First-principles data

crystal & symmetry & functional & result \\
\hline
Ca3Nb4O12F2 & C2/c & the study of doping limits (r2SCAN, against HSE06's band edges) & p-type Fermi level limit above E$_v$ 1.86 eV \\
tetragonal HgCeNa$_2$F$_8$ & P4/nmm, tetragonal & r²SCAN & net magnetic moment μ 0.00 μB/atom \\